| Compound | Space group | Case | Theory | Remark | Result |
|---|---|---|---|---|---|
| trigonal BaLaCd2Zn2 | P-3m1 | on the lattice of BaLaAu2Zn2 | r2SCAN+SOC | - | mean density of states in a window of roughly ±0.2 eV centred on EF 1.036 states/eV per atom |
| tetragonal Cu4TiS4 | I-42m | - | DFT-PBEsol | - | formation energy -0.66 eV per atom |
| tetragonal ZnTlInSnP4 | I-4 | - | DFT-PBEsol | - | shear sound speed (polycrystalline) 2.520 km s⁻¹; ΘD (elastic) 289.1 K |
| cubic double perovskite Sr2AlNbO6 | - | - | DFT-PBEsol | without LO-TO splitting | highest optical phonon frequency at Γ 839 cm-1 |
| rhombohedral Bi2S2Se | R-3m | +1.6% uniaxial strain along [1-100] | PET-OMat-S+D3(BJ) (machine-learned potential) | - | atomic volume 26.8 Å³/atom |
| tetragonal FeBe3 | P4/mmm | -1.6% uniaxial strain along [110] | WC | not the ground state | magnetization M 0.00 μ_B/atom |
| monoclinic HgIn2Se2Te2 | C2 | - | DFT (LDA) | doubtful: it includes the strain energy of another functional's geometry | formation energy -0.32 eV per atom |
| Mg2SiO4 | Cmc21 | +1.2% biaxial strain in the (001) plane | rigid-ion Morse (force field) | - | strain energy 2.569 meV per atom; mean biaxial stress (tension positive) 3.674 GPa |